| compound | symmetry | theory | result | experimental value |
|---|---|---|---|---|
| KNa3Li4(O2)4 | P-3m1 | r²SCAN | crystal density 2.57 g/cc; cohesive energy per atom 3.44 eV atom⁻¹ | - |
| gamma-LiBO2 | - | r²SCAN | crystal density 2.90 g/cc; energy relative to competing phases -25 meV atom⁻¹; cohesive energy per atom 5.92 eV atom⁻¹ | LiBO2 (phase not stated): density = 2.18 g/cm³ (298 K, monoclinic) |
| Be5Si3 | #63 | r²SCAN | crystal density 2.09 g/cc; energy relative to competing phases 312 meV atom⁻¹; cohesive energy per atom 3.81 eV atom⁻¹; N(EF) 0.18 per eV per atom | - |
| C40 VSi2 | P6422 | GGA-PBEsol | crystal density 4.77 g/cc; energy relative to competing phases -208 meV atom⁻¹; N(EF) 0.70 per eV per atom | density = 4.71 g/cm³ (CrSi2 type, X-ray) |
| Pt6FeMn3 | #8 | r²SCAN | crystal density 15.70 g/cc; cohesive energy per atom 5.39 eV atom⁻¹; N(EF) 0.53 per eV per atom | - |
| CoAl3 | P63/mmc | r²SCAN | crystal density 4.22 g/cc; energy relative to competing phases -1 meV atom⁻¹; cohesive energy per atom 4.24 eV atom⁻¹; N(EF) 0.17 per eV per atom | - |
| Ni3ZnC | Pm-3m | r²SCAN | crystal density 8.10 g/cc; energy relative to competing phases 108 meV atom⁻¹; cohesive energy per atom 4.65 eV atom⁻¹; N(EF) 0.89 per eV per atom | - |
| Hf4SeS3 | #187 | r²SCAN | crystal density 10.44 g/cc; energy relative to competing phases 11 meV atom⁻¹; cohesive energy per atom 6.19 eV atom⁻¹; N(EF) 0.06 per eV per atom | - |
| Hf2ZnN2S2 | #166 | rev-vdW-DF2 | crystal density 8.24 g/cc; energy relative to competing phases 80 meV atom⁻¹ | - |
| CdMg | #65 | r²SCAN | crystal density 5.43 g/cc; energy relative to competing phases 8 meV atom⁻¹; cohesive energy per atom 1.49 eV atom⁻¹; N(EF) 0.30 per eV per atom | - |
| Al2CrO6 | P42/mnm | r²SCAN | crystal density 4.13 g/cc; energy relative to competing phases 163 meV atom⁻¹; cohesive energy per atom 5.50 eV atom⁻¹; N(EF) 0.28 per eV per atom | - |
| TaInO4 | #109 | r²SCAN | crystal density 8.09 g/cc; energy relative to competing phases 64 meV atom⁻¹; cohesive energy per atom 6.19 eV atom⁻¹ | - |